Computed values

According to hybrid DFT (HSE06), O on C's site with added H near the interface of nitrided SiO2 on the polar faces of 4H-SiC (depth 6.8 Å into 4H-SiC measured from interface 1, the (0001) Si face of 4H-SiC facing nitrided SiO2) (remark: one site in one model; this method missed its lab check) has an isotropic Si-29 hyperfine coupling constant of the atom with the largest spin density, charge state +2 of 0.0 MHz.